Simulation summary

| Formula | Symmetry | Case | Method | Calculated band gap [eV] |
|---|---|---|---|---|
| TaNb2Mo2Si10 | Fmmm | (010) surface, 8.0 Å film | v2-sregTM | 0.0 |